orthorhombic hafnium oxide in Pca21, Ti atom occupying a Hf lattice site, charge +2, spin 1, about C1 symmetry, nucleus: Hf with 7 O at 2.02 to 2.28 Å, 2.28 Å from the atom with the most spin by hybrid DFT (HSE06) (remark: a lower, rearranged state exists; the electron may be partly the host's own) => N↑ − N↓ in the atom's Voronoi cell -0.010 electrons, p contribution to the site's PAW-sphere spin magnetisation -0.001 electrons, integrated d spin density inside the atomic PAW sphere -0.010 electrons
alpha-alumina, Ca–La complex (Ca_Al–La_Al), charge 0, spin 1/2, about C1 symmetry, nucleus: Al with 6 O at 1.86 to 1.99 Å, 1.86 Å from the atom with the most spin by hybrid DFT (HSE06) => N↑ − N↓ in the atom's Voronoi cell -0.005 electrons, PAW-sphere s spin population of the atom -0.001 electrons, p contribution to the site's PAW-sphere spin magnetisation -0.003 electrons, integrated d spin density inside the atomic PAW sphere -0.001 electrons
wurtzite AlN in P63mc, Ti on Al's site next to interstitial H, charge -1, spin 1/2, about Cs symmetry, nucleus: Ti with 1 H at 1.73 Å and 4 N at 1.99 to 2.13 Å, part of the defect and with the most spin by hybrid DFT (HSE06) => N↑ − N↓ in the atom's Voronoi cell 0.840 electrons, PAW-sphere s spin population of the atom 0.007 electrons, p contribution to the site's PAW-sphere spin magnetisation 0.007 electrons, integrated d spin density inside the atomic PAW sphere 0.818 electrons
rutile SnO2 in P42/mnm, Cd on Sn's site, charge -1, spin 1/2, about C2h symmetry, nucleus: Sn with 6 O at 1.99 to 2.08 Å, 2.04 Å from the atom with the most spin, mean of 2 alike by PBEsol on HSE06 geometries => N↑ − N↓ in the atom's Voronoi cell -0.001 electrons
HZO in Pc, C–Ta complex (C_O–Ta_Hf), polar orthorhombic phase, Hf and Zr in alternate (001) planes, charge 0, spin 1/2, on the O site with 2 Hf and 1 Zr at a mean 2.11 Å, about C1 symmetry, nucleus: Hf with 6 O at 2.05 to 2.25 Å and 1 C at 2.23 Å, 2.23 Å from the atom with the most spin by r2SCAN on HSE06 geometries (remark: this charge is never the stable one) => N↑ − N↓ in the atom's Voronoi cell 0.003 electrons
zinc-blende GaAs in F-43m, As on Ga's site next to O on As's site, charge 0, spin 1/2, about C3v symmetry, nucleus: As with 4 Ga at 2.45 to 2.48 Å, 8.31 Å from the atom with the most spin, mean of 6 alike by PBEsol on HSE06 geometries (remark: this charge is never the stable one; the cell is far too small for this state) => N↑ − N↓ in the atom's Voronoi cell 0.010 electrons
beta-silicon nitride, Ag atom occupying a Si lattice site, charge -2, spin 1/2, about Cs symmetry, nucleus: Si with 4 N at 1.65 to 1.76 Å, 3.14 Å from the atom with the most spin, mean of 2 alike by DD-PBE0 on HSE06 geometries => N↑ − N↓ in the atom's Voronoi cell 0.005 electrons
zircon-type hafnium silicate, P–Ti complex (P_Si–Ti_Hf), charge -1, spin 1, about Cs symmetry, nucleus: Hf with 8 O at 2.12 to 2.31 Å, 3.6 Å from the atom with the most spin by r2SCAN on HSE06 geometries => N↑ − N↓ in the atom's Voronoi cell 0.009 electrons
ZrSiO4 in I41/amd, F on O's site, charge 0, spin 1/2, about Cs symmetry, nucleus: Si with 4 O at 1.62 to 1.63 Å, 3.54 Å from the atom with the most spin by PBEsol on HSE06 geometries (remark: this charge is never the stable one) => N↑ − N↓ in the atom's Voronoi cell 0.002 electrons
cubic carbon in Fd-3m, Mg–C complex (Mg_C–C_i), charge -1, spin 1/2, about Cs symmetry, nucleus: C with 4 C at 1.50 to 1.56 Å, 2.17 Å from the atom with the most spin, mean of 2 alike by r2SCAN on HSE06 geometries => N↑ − N↓ in the atom's Voronoi cell 0.035 electrons
monoclinic IGZO in P2/m, Mn atom occupying a Ga lattice site, Ga and Zn ordered in rows, charge -1, spin 5/2, about Cs symmetry, nucleus: Mn with 5 O at 2.06 to 2.27 Å, part of the defect and with the most spin by DD-PBE0 on HSE06 geometries => N↑ − N↓ in the atom's Voronoi cell 4.631 electrons
gallium nitride, Mn–Li complex (Mn_Ga–Li_i), charge +1, spin 2, about C1 symmetry, nucleus: Ga with 4 N at 1.93 to 1.96 Å, 3.01 Å from the atom with the most spin by DD-PBE0 on HSE06 geometries => N↑ − N↓ in the atom's Voronoi cell 0.009 electrons